Simulation summary

| compound | symmetry | case | theory | remark | result | expt. |
|---|---|---|---|---|---|---|
| ferroelectric orthorhombic HfO$_{2}$ | - | O-site N, in its lowest form at each charge | DD-r²SCAN | its two charges lie on unlike sites or axes; not checked against measurements | (0/-) level relative to the valence band maximum 2.46 eV; dε(0/-1)/dP, referenced to the VBM 6 meV/GPa; pressure coefficient of the energy separation from the (0/-1) level up to the CBM 5 meV/GPa | - |
| 4H-SiC | P63mc | interstitial Ni, in its lowest form at each charge | HSE06 hybrid DFT | not checked against measurements | (2+/+) level relative to the valence band maximum 0.37 eV; dε(+2/+1)/dP, referenced to the VBM 12 meV/GPa; pressure coefficient of the energy separation from the (+2/+1) level up to the CBM -10 meV/GPa | - |
| BN | No. 216 | interstitial C | r²SCAN with HSE06 band edges | a lower state may be missing; a charge may not be stable; the host's gap may be too narrow | (-/2-) level relative to the valence band maximum 5.69 eV; (-/2-) level's depth below the conduction band minimum 0.10 eV | - |
| monoclinic ZrO$_{2}$ | No. 14 | Zr-site Li, net spin 0 μB at charge -1 and 1 μB at charge -2 | DD-r²SCAN | one charge is never the lowest (negative U) | (-/2-) level relative to the valence band maximum 2.26 eV; (-/2-) level's depth below the conduction band minimum 3.75 eV | - |
| GaN | - | N-site C | r²SCAN with HSE06 band edges | the host's gap may be too narrow; this method missed its lab check | (0/-) level relative to the valence band maximum 0.98 eV; (0/-) level's depth below the conduction band minimum 2.23 eV | GaN (P63mc): defect level above the valence band 0.9 eV (for C, deep acceptor, N site), defect level below the conduction band 3.28 eV (for C, acceptor, C on N site related, n-type GaN, DLOS) |
| beta-Si$_{3}$N$_{4}$ | - | complex of Si-site Ge and a N vacancy, on the N site with 3 Si neighbours at a mean 1.74 Å, net spin 0 μB at charge +1 and 1 μB at charge 0, in a metastable form at charge 0 | DD-r²SCAN | - | (+/0) level relative to the valence band maximum 3.97 eV; (+/0) level's depth below the conduction band minimum 2.98 eV | - |
| α-As$_{2}$Se$_{3}$ | - | As-site Cu, on the 4e site with 3 Se neighbours at a mean 2.43 Å | r²SCAN+rVV10 with HSE06 band edges + a polaron self-interaction correction | less sure for a partly filled d or f shell; may be too deep; this method missed its lab check | (-/2-) level relative to the valence band maximum 1.40 eV; (-/2-) level's depth below the conduction band minimum 0.60 eV | - |
| rhombohedral YOF | No. 166 | O-site B | r²SCAN with HSE06 band edges | an unsure finite-size correction; the host's gap may be too narrow | (2-/3-) level relative to the valence band maximum 5.73 eV; (2-/3-) level's depth below the conduction band minimum 0.91 eV | - |